Calculated properties

Within DFT (PBE), InAuO (Cmme) (at 3 GPa) is found to have a volume of 20 Å³/atom.

In experiments on AgInSe2 (R-3m), a = 3.947, c = 19.884 Å (α-NaFeO2 type, 300 K, metastable high-pressure phase at 1 bar). In experiments on AgInSe2 (chalcopyrite, I-42d), the density is 5.81 g/cm³ (X-ray). Within DFT (PBEsol), rhombohedral AgInSe2 (R-3m, rhombohedral) is found to have a density ρ of 7.278 g/cm3, an average nearest-neighbor distance of 2.789 angstrom, an a-axis length of 3.937 angstrom, a lattice constant c of 19.41 angstrom and a smallest separation between any silver atom and another atom of 2.791 angstrom.

trigonal TiSiC2 (P3m1, trigonal) was studied in PET-OMat-S (machine-learned potential), where its elastic constant C44 equals 48.35 GPa, its Hill-averaged Poisson ratio equals 0.302, its longitudinal wave velocity of the polycrystalline aggregate equals 8.970 km s⁻¹, its polycrystalline shear wave velocity equals 4.780 km s⁻¹ and its Debye characteristic temperature from elastic data equals 697.2 K.

Experiment gives Li2CdSnSe4 (orthorhombic) a density of 4.511 g/cm³ (calculated from X-ray cell). Within DFT (PBEsol), tetragonal Li2CdSnSe4 (I-42m, tetragonal) is found to have a density ρ of 4.549 g/cm3, an average nearest-neighbor distance of 2.530 angstrom, an a-axis length of 5.894 angstrom, a lattice constant c of 11.79 angstrom and a mean bond length between the Li site and its 4 nearest neighbours of 2.507 angstrom.

Within PET-MAD-S 1.6+D3(BJ) (machine-learned potential), monoclinic Bi4AsO4Br (C2/m, monoclinic) (at 2 GPa) is found to have a volume of 18 Å³/atom.

Within SevenNet-0 (machine-learned potential), Al2PBr (P4/mmm) (remark: without LO-TO splitting) is found to have a top zone-centre optical mode of 134 cm^-1.

tetragonal BaSrHf2O6 (P4/mmm, tetragonal) (under uniaxial strain of -2% in the [010] direction) was studied in DFT (PBE), where its volume equals 14 Å³/atom.

Within DFT-LDA, tetragonal Ge2Si (I-4m2, tetragonal) ((110)-plane biaxial strain: -1%) is found to have a strain energy E_s of 2.033 meV/atom and a mean in-plane normal stress in the tension-positive convention of -1.523 GPa.

As measured, unstrained C (diamond, Fd-3m) has an electron mass of 0.386 m_e (single crystal, conductivity, time-resolved cyclotron resonance). Within r2SCAN meta-GGA, BC8 C ((110)-plane biaxial strain: -1.2%) is found to have an electron effective mass m* of 0.41 m₀.

Within DFT-LDA, rhombohedral Li2NbSbO6 (R3, rhombohedral) (remark: doubtful) is found to have a hole effective mass (harmonic mean over directions) of 2.238 m₀.

cubic Mn3AlC (Pm-3m, cubic) was studied in TPSS (remark: doubtful: it includes the strain energy of another functional's geometry), where its formation energy equals -0.1 eV per atom.

trigonal In2Ga3AlSb6 (P3m1, trigonal) ((0001)-plane biaxial strain: +1%) was studied in PET-MAD-S 1.6 (machine-learned potential), where its strain energy E_s equals 2.040 meV/atom and its mean in-plane normal stress in the tension-positive convention equals 1.030 GPa.